Simulation summary

As<sub>4</sub>GeS<sub>8</sub> (No. 216), at 3 GPa by PBE0 => theoretical band gap 2.19 eV
ScCd2TaO6 (P4/mmm) by r2SCAN => density 7.065 g/cm³, mean distance to the nearest neighbour 2.099 Å, lattice constant a 3.989 Å, lattice constant c 8.076 Å, mean distance from the Cd site to its 12 nearest neighbours 2.853 Å